Calculated properties

* wurtzite GaN [P63mc], Fe on Ga's site next to interstitial N, charge -1, spin 3/2, about Cs symmetry, nucleus: Ga with 4 N at 1.91 to 1.98 Å, 3.24 Å from the atom with the most spin, mean of 2 alike: PBEsol on HSE06 geometries C_Q(⁶⁹Ga) -12.1 MHz, Voronoi spin population of the atom 0.007 electrons